Simulation summary

TaNbVN3 (tantalum niobium vanadium nitride) (P3m1, no. 156), neutral nitrogen-site vacancy (v_N) (next to 3 Nb and 3 Ta), periodic cell with 24 atoms by GGA-PBEsol => mean radial shift ⟨Δr⟩ of the defect's first neighbours (negative if inward) 0.010 Å, maximum atomic displacement in the host lattice 0.015 Å
intermetallic MoPb2(0001) (P6_222, no. 180), t_film = 12.6 Å by GGA-PBEsol (remark: doubtful: the cell's symmetry or starting geometry may have kept it from a lower structure) => work function 4.18 eV
1T-HfS2 (P-3m1) by GGA-PBE => effective mass of electrons 0.59 mₑ
ordered Ga0.6Al0.4As (Cm, no. 8), mercury-for-gallium substitution (Hg_Ga) (site 2 of 2), substituted fraction x = 1/9 by rVV10 (remark: doubtful: it includes the strain energy of another functional's geometry) => substitution energy 1.61 eV
Al3SbAs2(11-20) (P3m1, no. 156), t_film = 8.3 Å by GGA-PBE => valence band maximum below the vacuum level 5.10 eV
MgZnSSe (P3m1), (11-20) surface, 12.1 Å film by GGA-PBE => average nearest-neighbour interatomic distance 2.402 Å, geometric slab thickness excluding atomic radii 10.84 Å, minimum atomic pair distance r_min 2.289 Å
hexagonal GeO2(0001), t_film = 15.2 Å by GGA-PBEsol => theoretical bandgap 3.44 eV; vs expt.: bulk GeO2 (hexagonal, quartz type, P3121): band gap = 6.6 eV
MgCd2SeTe2(010) (Cm, no. 8), t_film = 6.7 Å by PET-OMAD-S (machine-learned potential) => γ_surf 0.32 J m-2
TaRuN (tantalum ruthenium nitride) (P4/nmm, no. 129), neutral ruthenium-site vacancy (V_Ru), periodic cell with 24 atoms by GGA-PBE => maximum atomic displacement in the host lattice 0.076 Å
Ru2ZnGe (ruthenium zinc germanide) (P4/mmm, no. 123), (110) slab, t_film = 4.2 Å by GGA-PBEsol => work function 4.77 eV
FeCo2Ni (R3m) by r²SCAN => electronic DOS in a window of about ±0.4 eV centered on the Fermi energy 0.843 states/eV per atom, spin polarization ratio near the Fermi energy -69.48 %, largest local magnetic moment (spin contribution) 2.866 Bohr magnetons
intermetallic TiW (Pm-3m, no. 221), neutral titanium-on-tungsten antisite defect (Ti_W), periodic cell with 32 atoms by r²SCAN => mean radial shift ⟨Δr⟩ of the defect's first neighbours (negative if inward) 0.043 Å, maximum atomic displacement in the host lattice 0.043 Å
MoRuN2 (molybdenum ruthenium nitride) (Pnnm, no. 58) by PET-MAD-S 1.6 (machine-learned potential) => formation enthalpy 0.00 eV per atom
ordered In0.75Ga0.25Te (Pm, no. 6) by HSE06@PBE => theoretical smallest valence-to-conduction band gap at the same k-point 0.791 eV
Zr3NbTi4Si8 (zirconium niobium titanium silicide) (Pmm2, no. 25) by GGA-PBE => a-axis lattice constant 3.739 Å, cell length b 7.640 Å, lattice parameter c 9.010 Å, density ρ 5.050 g/cc, average nearest-neighbour interatomic distance 2.644 Å, average nearest-neighbor distance around Zr (CN = 12) 2.901 Å
Ag5PS4ICl (Pm) by WC (remark: doubtful: it includes the strain energy of another functional's geometry) => energy of mixing ΔE_mix (reference states: Ag5PS4Cl2 and Ag5PS4I2, both in space group Amm2) -4.371 meV atom⁻¹